First-principles data

Q: What does r2SCAN+rVV10 give for orthorhombic CaSnO₃(010) on Sr₂ZnN₂(001)?
A: The work of separation is 2.80 J/m^2, the shortest nearest-neighbour distance across the interface is 2.22 Å and the interface dipole barrier is 3.38 eV.

Task: estimate the r2SCAN+rVV10 with HSE06 band edges result for Cu(110) deposited on La₂Zr₂O₇(110) (remark: this method failed a lab check: a barrier's change between two metals on one substrate).
Answer: n-SBH 1.83 eV and p-SBH 3.72 eV

Task: estimate the r2SCAN with HSE06 band edges result for a BeTi electrode on amorphous HfSiO₄ (remark: a learned potential made the glass; doubtful).
Answer: p-SBH 4.95 eV

Task: estimate the r2SCAN meta-GGA result for ordered CuGa₀.₅Al₀.₅Se₂ (I-4, #82).
Answer: enthalpy of formation -0.66 eV per atom